Calculated properties

transition-state theory with Eckart tunneling on ωB97M-V//ωB97X-D3(BJ) gives the gas-phase abstraction Mo(PhMe)2 + CH3 → Mo(cyclo[C(CH2)CHCHCHCHCH])(PhMe) + CH4 (remark: not checked against measurements) a base-10 logarithm of the high-pressure-limit probability of reaction per collision at 100 °C of -10.1, a base-10 logarithm of the high-pressure-limit probability of reaction per collision at 200 °C of -9.1, a base-10 logarithm of the high-pressure-limit probability of reaction per collision at 300 °C of -8.3 and a base-10 logarithm of the high-pressure-limit probability of reaction per collision at 400 °C of -7.6.